DFT results

hydroxylated α-cristobalite SiO$_{2}$(101) (single silanols, 4.9 OH/nm²), C atom (in C6H19N3Sb; bonded to 3 H and N; C-N 1.45 Å; one of 4 alike) of reacted Sb(NMe2)3 (turned into C6H19N3Sb (with H from the slab, on O)), adsorption density 0.61 nm⁻² / r²SCAN+rVV10 (remark: other products may be lower) / d$_{min}$(C–H): 1.09 Å / maximum bond distance r$_{max}$(C–H): 1.10 Å / vertical distance above the highest heavy atom of the adsorbate-free surface: 4.9 Å